Simulation summary

At the r2SCAN+U level, a (011)-oriented surface of manganese molybdate (Cmcm) shows a surface energy γ of 0.4 J m-2.